Computed values

Formula & Space group & System & Functional & Remark & Result \\
\hline
SiH2Cl2 adsorbed on bare 4H-SiC(11-20) & - & coverage 0.93 per nm², intact & HSE06-D3//r²SCAN+rVV10 & the same calculation in r2SCAN+rVV10 missed its lab check; at best metastable, as a reacted form is lower in r2SCAN+rVV10 & adsorption energy, defined as E(adsorbate/surface) − E(surface) − E(free adsorbate) -0.96 eV \\
aqueous reaction Zr(OH)$_{3}$-OSi(OH)$_{3}$ + H$_{3}$PO$_{4}$ (Zr–O cleavage, Zr silicate cluster model) & - & with 3 extra explicit water molecules and 1 M etchant, route where the new group first attaches to the metal & r²SCAN-D4/SMD//B3LYP-D4 & this method missed its lab check; includes the metal's uptake of water; the metal may hold too few waters; forms with a further bridge, which can be much lower, were left out & relative Gibbs energy of the post-reaction complex (25 °C, separated reactants as zero) -65.5 kJ/mol \\
NbN & P-6m2 & Ni on Nb's site & r2SCAN & - & QTAIM atomic charge q(Ni) 0.38 e; μ(Ni) 0 μ_B; V$_{rel}$ -3.1 Å3; shortest Ni-N interatomic distance 2.13 Å; shortest Ni-Nb interatomic distance 2.57 Å \\
gas-phase dissociative ionization e⁻ + YCl2(OSiMe3) → YCl2 + OSiMe3⁺ (rearranged) + 2 e⁻ & - & - & CCSD(T)//ωB97X-D3(BJ) & not checked against measurements & 0 K thermochemical threshold energy 11.96 eV \\
amorphous Ga-Zn oxide (Ga:Zn = 1:2) & - & O atom (bonded to 2 Ga and 2 Zn at 1.88 to 2.15 Å), defect-free, quenched sample 7 & r²SCAN with semicore states & such values missed their lab check; a learned potential made the glass & ¹⁷O QCC (C_Q) 3.71 MHz \\
Si at the Rh(111)/α-quartz SiO$_{2}$(0001) coincidence interface with O-terminated SiO$_{2}$ & - & interfacial solute density of one atom per 0.81 nm², 13:4 surface cells in coincidence at 13.9°, SiO$_{2}$ side strained by -1.5% and -1.5% & PBEsol & the same calculation in r2SCAN missed its lab check; an idealized interface, with no sites tried inside the SiO2; may depend strongly on the coverage; the fracture surfaces are metastable; the bare oxygen-rich face may have a lower form & Rice-Wang change in work of separation per solute atom, solute on the Rh fracture surface (negative if embrittling) 1.36 eV \\
an As vacancy near the interface of pseudomorphic Al0.25Ga0.75As on GaAs(001) & - & 0.7 Å into the GaAs from interface 1, at a site bonded to 4 Ga & HISS & one site in one model; the same calculation in HSE06 missed its lab check & thermodynamic charge transition level ε(+3/+1) referenced to the GaAs valence band maximum 0.16 eV; thermodynamic charge transition level ε(+1/-1) referenced to the GaAs valence band maximum 0.96 eV \\
Si3N4 & P31c & α-Si3N4-type structure, in tension along [0001], other stresses relaxed & RPBE & the same calculation in r2SCAN missed its lab check & theoretical tensile strength, taken at the first true-stress peak 53.1 GPa \\